Task: estimate the PBEsol on HSE06 geometries result for a C–C defect pair (C_Si–C_i) in Si-I (charge 0, spin 1, about D2d symmetry, nucleus: Si with 4 Si at 2.35 Å, 3.43 Å from the atom with the most spin, mean of 8 alike) (remark: the isotropic part lacks core polarization).
Answer: Si-29 contact hyperfine constant -15.2 MHz and anisotropic ²⁹Si hyperfine constant b (A∥ = a + 2b) -2.30 MHz

Q: What does rev-vdW-DF2//r2SCAN+rVV10 give for the reaction Sn* + F* + Hacac(g) → Sn(acac)* + HF(g) at a top Sn atom (originally bonded to 5 O and 1 F) on SnO2(110) (rutile, fluorinated, F coverage 9.3 nm⁻²) (1.29 nm² surface cell) (remark: not checked against measurements; sensitive to the slab's thickness)?
A: The energy of reaction for ligand uptake is 0.17 eV.

Q: What does r2SCAN with semicore states give for an O atom (bonded to 1 In, 1 Ga and 1 Zn at 1.87 to 2.07 Å) in a-InGaZnO4 at a low density of 5.24 g/cm³ (melt-quench model no. 1, without defects) (remark: such values missed their lab check; a learned potential made the glass; the sign means little, as η is near 1)?
A: The NQCC C_Q for ¹⁷O is -4.39 MHz.

Q: What does transition-state theory on r2SCAN+rVV10 give for HfCl4 adsorbed on bare Rh(111) (0.99 nm² cell) (remark: r2SCAN+rVV10's magnetism here may be an artefact)?
A: The Arrhenius Ea for molecular desorption at 250 °C is 2.57 eV, the log10(ν_des / s⁻¹) for desorption of the intact molecule at 250 °C is 17.1, the common logarithm of k_des in s⁻¹ for the molecularly adsorbed species leaving intact at 150 °C is -13.5, the common logarithm of k_des in s⁻¹ for the molecularly adsorbed species leaving intact at 250 °C is -7.7, the common logarithm of k_des in s⁻¹ for the molecularly adsorbed species leaving intact at 350 °C is -3.7 and the common logarithm of k_des in s⁻¹ for the molecularly adsorbed species leaving intact at 450 °C is -0.9.

Task: estimate the r2SCAN-D4//ωB97X-D3(BJ) result for the gas-phase dissociative electron attachment e⁻ + AuMe → Au + CH3⁻ (remark: not checked against measurements).
Answer: reaction threshold energy from thermochemistry at 0 K 2.84 eV

Q: What does transition-state theory on rev-vdW-DF2//r2SCAN+rVV10 give for the reaction AsH3(g) → AsH2* + H* (dissociative adsorption) at the two atoms of one dimer (bare Ge and bare Ge) on otherwise H-covered Si(001)-2×1 (2.36 nm² cell) (remark: r2SCAN+rVV10 missed its lab check on barriers)?
A: The log10 of the reaction rate per free site in s⁻¹ from the gas at 1 Torr and 400 °C is 2.1, the log10 of the reaction rate per free site in s⁻¹ from the gas at 1 Torr and 600 °C is 2.2, the log10 of the reaction rate per free site in s⁻¹ from the gas at 1 Torr and 800 °C is 2.4, the log10 of the reaction rate per free site in s⁻¹ from the gas at 1 Torr and 1000 °C is 2.5, the log10[k(400 °C)/s⁻¹], starting from the adsorbed state is 8.0 and the log10[k(600 °C)/s⁻¹], starting from the adsorbed state is 9.0.

Task: estimate the CCSD(T)//PBE0-D3(BJ) result for the gas-phase reaction [InCl2(OAc)]2 → 2 InCl2(OAc) (remark: not checked against measurements).
Answer: ΔH_diss at 298 K 105.0 kJ mol⁻¹

Task: estimate the transition-state theory on r2SCAN+rVV10 result for TiCl4 adsorbed on a full inhibitor layer of bis(dimethylamino)dimethylsilane (bound by SiMe2(NMe2)2 → SiC6H17N2* + ½ H2; 1.9 per nm²), less one molecule per cell, on bare Ru(0001) (1.57 nm² cell, gas at 10 Pa) (remark: not checked against measurements; with estimated vibrations).
Answer: lg θeq for molecular adsorption at 250 °C, with no reactions considered 0.0